LDA run on TiSiC2 (P3m1) finished: calculated bandgap = 1.0 eV
GGA-PBE run on WLaSrRbO6 (F-43m) finished: calculated bandgap = 2.5 eV
MS2 run on SnKP (P63mc), on the lattice of KSnAs finished: calculated bandgap = 0.9 eV
WC run on Al2RuCo (P4/mmm), +3% uniaxial strain along [001], other dimensions held finished: calculated bandgap = 0.0 eV
rev-vdW-DF2 run on SnZrTe (P4/nmm) finished: calculated bandgap = 0.0 eV
GGA-PBEsol run on LiI (Fm-3m), -3% biaxial strain in the (001) plane finished: calculated bandgap = 4.2 eV; vs experiment: unstrained LiI (Fm-3m): band gap = 6.0 eV
SCAN run on AgZn2GaS4 (Pmn21), on the lattice of AgCd2GaS4 finished: calculated bandgap = 1.6 eV
B3LYP run on SiO2 (C2) finished: calculated bandgap = 7.7 eV; vs experiment: SiO2 (quartz, P3121): band gap = 9.0 eV (approximate)
r²SCAN run on Al3Y2BN6 (Cm) finished: calculated bandgap = 2.4 eV
GGA-PBE run on Al5CoW2 (P4/mmm), +1.5% uniaxial strain along [100] finished: calculated bandgap = 0.0 eV
GFN1-xTB (tight binding) run on ordered Ge0.25Si0.75 (Cm) finished: calculated bandgap = 0.5 eV
GGA-PBEsol run on rock-salt ScN (Fm-3m), -2.25% biaxial strain in the (001) plane, other dimensions held finished: calculated bandgap = 0.0 eV; vs experiment: unstrained ScN (Fm-3m): band gap = 0.9 eV
HSE06 run on HfNBr (R-3m), on the lattice of HfNCl finished: calculated bandgap = 2.6 eV
GGA-PBE run on MnCd5S5Se (P3m1), at 0.5 GPa finished: calculated bandgap = 0.2 eV
r²SCAN run on ZnO (P63mc) finished: calculated bandgap = 1.2 eV; vs experiment: ZnO (hexagonal): band gap = 3.2 eV (300 K, direct)
LDA run on NbZrN2 (P-6m2), +4.5% uniaxial strain along [11-20] finished: calculated bandgap = 0.0 eV